First-principles data

Compound & Space group & Case & Theory & Static dielectric constant & experiment \\
\hline
cubic AlAs & #216 & on the lattice of AlP & PBE & 10.6 & unstrained AlAs (zincblende, F-43m): static permittivity 10.06 \\
Zn2SSe & P3m1 & +1.5% biaxial strain in the (0001) plane & PBE & 10.3 & - \\
Mg4SnSiO8 & C2/m & - & PBE & 9.7 & - \\
trigonal ordered Ge$_{0.5}$Si$_{0.5}$C & #156 & +2% biaxial strain in the (0001) plane, other dimensions held & PBEsol & 11.1 & - \\
MgO & Fm-3m & +2.4% biaxial strain in the (111) plane & PBE & 12.3 & unstrained MgO (cubic, Fm-3m): static permittivity 9.65 (298 K) \\
monoclinic GeO$_{7}$Sc$_{2}$Si & #8 & at 4 GPa & PBE & 11.6 & - \\
hexagonal Br$_{3}$CdCs & #194 & - & r²SCAN & 9.8 & - \\
w-BN & #186 & - & PBEsol & 6.7 & BN (hexagonal, P63/mmc): static permittivity 4 (ceramic, at 1 MHz, hot-pressed) \\